At the r2SCAN+rVV10 level, In1 Sc1 Te3 Zn1 (Pnma) shows an indium 5p occupation number per atom of 1.1, a tellurium 5s occupation number per atom of 1.8, an occupied Te 5s band centre relative to the VBM of -11.34 eV, a tellurium 5p occupation number per atom of 4.7 and an occupied Te 5p band centre relative to the VBM of -2.75 eV.
At the DFT (r2SCAN) level, Cu9 La1 Sc2 (P6₃/mmc) shows a copper 3d occupation number per atom of 9.7 and an occupied Cu 3d band centre relative to E_F of -3.22 eV.
According to r2SCAN+rVV10, Br4 Pu1 Tl1 (C2/m) has a thallium 6s occupation number per atom of 2.0, an occupied Tl 6s band centre relative to the VBM of -4.13 eV, a thallium 6p occupation number per atom of 0.7, a plutonium 6d occupation number per atom of 1.8, a plutonium 5f occupation number per atom of 5.3 and an occupied Pu 5f band centre relative to the VBM of -0.53 eV.
At the r2SCAN+rVV10 level, C₁₆H₁₆ClNO₂S₂ (Pc) shows a nitrogen 2p occupation number per atom of 3.1, an occupied N 2p band centre relative to the VBM of -5.23 eV, a sulfur 3p occupation number per atom of 4.1, an occupied S 3p band centre relative to the VBM of -2.08 eV, a chlorine 3p occupation number per atom of 5.0 and an occupied Cl 3p band centre relative to the VBM of -3.81 eV.
At the DFT (r2SCAN) level, BaCa2Sn (Cmcm) shows a barium 5p occupation number per atom of 6.0, an occupied Ba 5p band centre relative to E_F of -14.57 eV, a tin 5s occupation number per atom of 1.7, an occupied Sn 5s band centre relative to E_F of -7.11 eV, a tin 5p occupation number per atom of 4.5 and an occupied Sn 5p band centre relative to E_F of -1.66 eV.
According to DFT (r2SCAN), As5 Co5 Ta4 (I4̄) has a tantalum 5d occupation number per atom of 4.0, an occupied Ta 5d band centre relative to the VBM of -2.69 eV, a cobalt 3d occupation number per atom of 8.0, an occupied Co 3d band centre relative to the VBM of -1.76 eV, an arsenic 4s occupation number per atom of 1.6 and an occupied As 4s band centre relative to the VBM of -11.70 eV.
At the DFT (r2SCAN) level, zircon-type ScVO₄ shows a scandium 3d occupation number per atom of 1.1, an occupied Sc 3d band centre relative to the VBM of -2.73 eV, a vanadium 3d occupation number per atom of 2.9, an occupied V 3d band centre relative to the VBM of -3.28 eV, an oxygen 2p occupation number per atom of 4.8 and an occupied O 2p band centre relative to the VBM of -2.21 eV.
According to r2SCAN+rVV10, Bi1 Dy1 Na2 Se4 (P2/m) has a dysprosium 5d occupation number per atom of 1.8, a bismuth 6s occupation number per atom of 2.0, an occupied Bi 6s band centre relative to the VBM of -9.85 eV, a bismuth 6p occupation number per atom of 2.2, a selenium 4p occupation number per atom of 4.8 and an occupied Se 4p band centre relative to the VBM of -1.82 eV.